DFT results

[EAM (force field)] Ni2AgAu3 (P4/mmm, tetragonal) (remark: without LO-TO splitting): ω_max(Γ) = 205 cm⁻¹
[EAM (force field)] Al5AgTi (P4/mmm, tetragonal): single-crystal elastic constant C44 = 33.65 GPa, Voigt-Reuss-Hill Poisson ratio ν_VRH = 0.362, longitudinal sound speed in the polycrystalline material = 5.676 km s⁻¹, transverse elastic wave velocity in the polycrystal = 2.638 km s⁻¹, Debye temperature from elastic constants = 334.5 K
[PET-OMat-S (machine-learned potential)] Cu2Na4PSb (Amm2, orthorhombic): atomic volume = 22.4 Å³ per atom
[LDA] Rb2Sn2PSb (P3m1): hole effective mass (harmonic mean over directions) = 0.300 m_0
[PBEsol] Ga2Zn2Y (I4/mmm, tetragonal), at 3 GPa: lowest zone-centre optic mode frequency (negative when imaginary) = 81.59 cm⁻¹
[HSE06] Cd2SnSiN4 (I-4): calculated bandgap energy = 1.67 eV
[HSE06] AlMg3Ba2 (R-3m, rhombohedral) (remark: without LO-TO splitting): ω_max(Γ) = 220 cm⁻¹
[PBEsol] MnCu4Se4 (I-42m, tetragonal): single-crystal elastic constant C13 = 62.16 GPa, single-crystal elastic constant C33 = 109.5 GPa, single-crystal elastic constant C44 = 30.31 GPa, largest atomic spin magnetic moment = 3.221 Bohr magnetons, Voigt-Reuss-Hill Poisson ratio ν_VRH = 0.339, longitudinal sound speed in the polycrystalline material = 4.237 km s⁻¹
[PET-OMAD-S (machine-learned potential)] RhIr2V (P4/mmm, tetragonal), -2% biaxial strain in the (110) plane: atomic volume = 13.1 Å³ per atom
[PET-OMat-S (machine-learned potential)] MgCdC2N4 (R-3m), 1 + 1 superlattice: Voigt–Reuss–Hill shear modulus = 30.28 GPa, E_VRH = 81.93 GPa, single-crystal elastic constant C11 = 121.8 GPa, single-crystal elastic constant C12 = 52.10 GPa, single-crystal elastic constant C13 = 67.49 GPa, single-crystal elastic constant C33 = 286.2 GPa
[HSE06] R-phase FeBiO3, +2% biaxial strain in the (10-10) plane, other dimensions held (remark: without LO-TO splitting): ω_max(Γ) = 662 cm⁻¹; vs measured: unstrained FeBiO3 (rhombohedral R3c): highest zone-centre phonon = 525 cm⁻¹ (bulk sample, E mode, Raman spectroscopy)
[PBEsol] TaRhRu2 (I-4m2), on the lattice of TaRhCu2: mean density of states in a window of roughly ±0.2 eV centred on EF = 0.805 states/eV per atom, average band velocity magnitude at EF = 4.681 10⁵ m/s, intraband plasma frequency ωp (isotropic average) = 6.339 eV, ab-plane unscreened plasma frequency = 6.332 eV, Drude plasma energy ħω_p along the c axis = 6.355 eV, product of resistivity and electron mean free path, averaged over directions = 6.478 10⁻¹⁶ Ω m²
[HSE06] Ag2SrSe2 (P-3m1, trigonal): Debye temperature from elastic constants = 211.3 K
[HSE06] Ni2Nb3 (I4/mmm, tetragonal): lowest zone-centre optic mode frequency (negative when imaginary) = 99.93 cm⁻¹
[PET-OMat-S (machine-learned potential)] Mg2Hg2STe2Se (Amm2, orthorhombic): lowest zone-centre optic mode frequency (negative when imaginary) = 21.33 cm⁻¹
[r2SCAN+D3(BJ)] C6Br4O6Ru2 (C2/m, monoclinic), at 1 GPa: atomic volume = 18.1 Å³ per atom